Calculated properties

Q: What does r2SCAN on r2SCAN+rVV10 geometries give for a surface Ge atom (bonded to 3 Ge, and to C of the adsorbate; 0.3 Å below the adsorbate-free surface's top heavy atom; Ge-Ge 2.50 to 2.63 Å, Ge-adsorbate C 1.98 Å) beside the adsorbed product of the step ZnEt* → Zn* + Et* (earlier: ZnEt2 dissociates at its bond to Et) on bare Ge(100) in the p(2×2) buckled-dimer reconstruction (adsorption density 0.78 nm⁻²) (remark: the product may have lower forms)?
A: The Bader charge of Ge (ground state) is 0.41 e and the Bader charge of Ge (with the core hole, counting its charge) is 0.08 e.